DFT results

| Formula | Space group | Theory | Remark | ΔH$_f$ [eV atom⁻¹] |
|---|---|---|---|---|
| triclinic In$_4$PAsSb$_2$ | P1, No. 1 | PET-OMat-S (machine-learned potential) | - | -0.1 |
| orthorhombic WRuIr$_2$O$_8$ | Pmmm, No. 47 | GGA-PBE | - | -1.1 |
| Ni3Co4 | I4/mmm | vdW-DF-C09 | doubtful: it includes the strain energy of another functional's geometry | 0.0 |
| GaAlNSb | R3m | PET-OMat-S (machine-learned potential) | doubtful: it includes the strain energy of another functional's geometry | -0.1 |
| tetragonal BaPbSn$_2$Se$_6$ | P4/mmm, No. 123 | GGA-PBEsol | - | -0.5 |
| orthorhombic Sr$_2$ZrTiO$_6$ | Pmm2, No. 25 | GGA-PBE | - | -3.2 |
| tetragonal CsBiZr$_2$O$_6$ | P4/mmm, No. 123 | GGA-PBEsol | - | -2.6 |
| tetragonal SnCuO$_2$ | P4mm, No. 99 | DFT-LDA | doubtful: it includes the strain energy of another functional's geometry | -1.0 |